Simulation summary

C1 Sc2 Tl1 in R-3m, spin-orbit: if heavy by Ziman's formula (on r²SCAN's electron-phonon coupling, with PBEsol's spin-orbit correction) → relative increase in electron-phonon resistivity with temperature at 300 K in r²SCAN (spin-orbit correction included, if any) 0.370 % per K
K1 Sc2 Te3 in P-3m1, spin-orbit: if heavy by Ziman's formula (on r²SCAN's electron-phonon coupling, with PBEsol's spin-orbit correction) → relative increase in electron-phonon resistivity with temperature at 300 K in r²SCAN (spin-orbit correction included, if any) 0.354 % per K
As1 B1 Hf2 in P63/mmc, spin-orbit: if heavy by Ziman's formula (on r²SCAN's electron-phonon coupling, with PBEsol's spin-orbit correction) → relative increase in electron-phonon resistivity with temperature at 300 K in r²SCAN (spin-orbit correction included, if any) 0.413 % per K
Ir1 Mg4 Pd1 in I422, spin-orbit: if heavy by Ziman's formula (on r²SCAN's electron-phonon coupling, with PBEsol's spin-orbit correction) → relative increase in electron-phonon resistivity with temperature at 300 K in r²SCAN (spin-orbit correction included, if any) 0.366 % per K
Sr7Bi3O2 in I4/mmm by Ziman's formula (on r²SCAN's electron-phonon coupling, with PBEsol's spin-orbit correction) → relative increase in electron-phonon resistivity with temperature at 300 K in r²SCAN (spin-orbit correction included, if any) 0.348 % per K
Al1 B8 Mg2 Ta1 in P6/mmm, spin-orbit: if heavy by Ziman's formula (on r²SCAN's electron-phonon coupling, with PBEsol's spin-orbit correction) → relative increase in electron-phonon resistivity with temperature at 300 K in r²SCAN (spin-orbit correction included, if any) 0.525 % per K
Mg5Pd5Sb in P3m1, spin-orbit: if heavy by Ziman's formula (on r²SCAN's electron-phonon coupling, with PBEsol's spin-orbit correction) → relative increase in electron-phonon resistivity with temperature at 300 K in r²SCAN (spin-orbit correction included, if any) 0.358 % per K
Hf1 N1 Ti2 in Cmmm, spin-orbit: if heavy by Ziman's formula (on r²SCAN's electron-phonon coupling, with PBEsol's spin-orbit correction) → relative increase in electron-phonon resistivity with temperature at 300 K in r²SCAN (spin-orbit correction included, if any) 0.419 % per K